First-principles data

EAM (force field) gives TiTaMo2 (Pmmm) a volume per atom of 16.6 Å³/atom.
PET-OMat-S (machine-learned potential) gives CoNiGe2Si2 (R-3m) a volume per atom of 14.1 Å³/atom.